Computed values

1. LuSi contact to InAlAs2(001): r²SCAN with HSE06 band edges (remark: this method failed its lab check) barrier height Φ_Bn 0.19 eV, barrier height Φ_Bp 1.17 eV